Simulation summary

r²SCAN+rVV10 gives (NO)(AsF6) (Pa-3) a formation energy of -1.8 eV per atom.